Sc3BiTe2 (space group Immm), (001) surface, 12.4 Å film; HSE06 hybrid DFT; N(E) within ~0.2 eV of E<sub>F</sub> 0.648 states/eV per atom
WCr (space group P4/nmm), (001) surface, 6.0 Å film; BLYP; N(E) within ~0.2 eV of E<sub>F</sub> 1.369 states/eV per atom
Y<sub>2</sub>PtIn, (110)-oriented film, ca. 10 Å thick, in the ordered crystal's own setting; rev-vdW-DF2; N(E) within ~0.2 eV of E<sub>F</sub> 0.677 states/eV per atom
WIr<sub>3</sub>Co<sub>2</sub> (space group C2/m, monoclinic); HSE06 hybrid DFT; N(E) within ~0.2 eV of E<sub>F</sub> 0.455 states/eV per atom; spin polarisation in the vicinity of the Fermi level -1.23 %; largest local magnetic moment (spin contribution) 2.119 Bohr magnetons
(110)-oriented ScSbSe surface (space group P4/nmm, tetragonal), 13.4 Å slab; SCAN+rVV10 (remark: doubtful); N(E) within ~0.2 eV of E<sub>F</sub> 0.477 states/eV per atom
(101)-oriented Zr<sub>4</sub>In<sub>2</sub>N surface (space group I4<sub>1</sub>/amd, tetragonal), 8.7 Å slab; r2SCAN meta-GGA; N(E) within ~0.2 eV of E<sub>F</sub> 0.844 states/eV per atom
(001)-oriented BaPtAl<sub>2</sub> surface (space group Cmcm, orthorhombic), 7.3 Å slab; HSE06 hybrid DFT (remark: doubtful); N(E) within ~0.2 eV of E<sub>F</sub> 0.581 states/eV per atom
(101)-oriented PtAuSn<sub>4</sub> surface (space group P4/mmm, tetragonal), 15.2 Å slab; AM05 (remark: doubtful); N(E) within ~0.2 eV of E<sub>F</sub> 0.454 states/eV per atom